Computed values

[transition-state theory on HSE06-D3(BJ)//r²SCAN+rVV10] O-Ru(PhEt)(Et-chd·H)* on a-HfO₂ (6.7 OH per nm²), formed by reaction of Ru(PhEt)(Et-chd) with O-H*, reaction Ru(PhEt)(Et-chd·H)* + H2 → Ru(Et-chd·H)(H2)* + PhEt (with further changes of bonds), in-plane cell area 1.19 nm², pressure of the gas 10 Pa (remark: not checked against measurements; a lower path may exist; one patch of a glass that a learned potential made; the precursor's own reaction is doubtful; the saddle covers only part of the step; with estimated vibrations): log10 of the surface reaction rate constant relative to the adsorbed state, k in s⁻¹, T = 250 °C = -1.0
[transition-state theory on HSE06-D3(BJ)//r²SCAN+rVV10] amorphous SiO2 with 4.1 OH per nm², reaction [C4H12NSi]* + RuCpEt(CO)2 → [C4H12NSi]Ru(C5H5)Et(CO)* + CO (RuCpEt(CO)2 = dicarbonyl(cyclopentadienyl)(ethyl)ruthenium) at a full inhibitor layer of bis(dimethylamino)dimethylsilane (bound by SiMe2(NMe2)2 + H* → SiC4H12N* + C2H7N; 2.1 per nm²), 1.45 nm² cell, gas at 10 Pa (remark: not checked against measurements; from a constrained structure, not a true saddle; one patch of a glass that a learned potential made; the slab has a lower form; with estimated vibrations): log10 of the surface reaction rate constant relative to the adsorbed state, k in s⁻¹, T = 250 °C = -12.9
[transition-state theory on optB88-vdW//r²SCAN+rVV10] clean TiN(100), reaction MoF6 → MoF5* + F* at a full inhibitor layer of acetylacetone (enol) (bound by Hacac → C5H7O2* + ½ H2; 3.4 per nm²), in-plane cell area 1.78 nm², pressure of the gas 10 Pa (remark: not checked against measurements; each molecule is taken to wait as the bound ion; from a constrained structure, not a true saddle; its electronic state is in doubt; the adsorbed precursor is ionized, so this holds only at about one per cell; the top may be a constrained point on the way into the layer; with estimated vibrations): log10 of the surface reaction rate constant relative to the adsorbed state, k in s⁻¹, T = 400 °C = -1.3
[rev-vdW-DF2//r²SCAN+rVV10] bare tungsten(110), reaction Hf(NMe2)4 → C8H23HfN4* + H* (by C-H scission; Hf(NMe2)4 = tetrakis(dimethylamido)hafnium) at a full inhibitor layer of (tert-butyl)(dimethylamino)dimethylsilane (bound by SiMe2(tBu)(NMe2) → SiC8H20N* + ½ H2; 2.0 per nm²), less one molecule per cell,, cell footprint 1.48 nm² (remark: not checked against measurements): reaction energy to the adsorbed products, relative to the separated reactants = -2.04 eV
[transition-state theory on rev-vdW-DF2//r²SCAN+rVV10] bare Ru(0001), reaction Hf(NMe2)4 → C8H23HfN4* + H* (by C-H scission; Hf(NMe2)4 = tetrakis(dimethylamido)hafnium) at a full inhibitor layer of 1-octanethiol (bound by OctSH → C8H17S* + ½ H2; 5.7 per nm²), less one molecule per cell,, 1.57 nm² cell, gas at 10 Pa (remark: not checked against measurements; from a constrained structure, not a true saddle; the reference layer relaxed to a lower form; with estimated vibrations): Arrhenius E_a of the reaction from the adsorbed state at 250 °C = 3.25 eV, log10 of the surface reaction rate constant relative to the adsorbed state, k in s⁻¹, T = 250 °C = -22.7, lg of the reactive collision probability at the surface at 250 °C = -37.6
[optB88-vdW//r²SCAN+rVV10] bare copper(111), reaction Ru(PhEt)(Et-chd) → Ru(Et-chd)* + PhEt* (Ru(PhEt)(Et-chd) = (1-ethyl-1,4-cyclohexadiene)(ethylbenzene)ruthenium) at a full inhibitor layer of 3-hexyne (bound by hexyne → C6H9* + ½ H2; 2.7 per nm²), less one molecule per cell,, cell footprint 1.48 nm² (remark: not checked against measurements; the inhibitors move aside, over an unknown barrier): reaction energy to the adsorbed products, relative to the separated reactants = -0.50 eV